Calculated properties

At the PBE level, Nb3Fe2CoB (Fd-3m) shows a cell volume per atom of 14 Å3/atom.
At the LDA level, Hf2CN (P4/mmm) shows a cell volume per atom of 12 Å3/atom.